DFT results

| compound | space group | functional | remark | energy of mixing from Si2N2O and Si2As2O in the Cmc21 structure [meV/atom] |
|---|---|---|---|---|
| Si4AsN3O2 | P1 | TM | doubtful: it includes the strain energy of another functional's geometry | 167.9 |
| Si2AsNO | P21, no. 4 | DFT-r2SCAN | doubtful: the cell and its end members may not have kept one structure | 171.1 |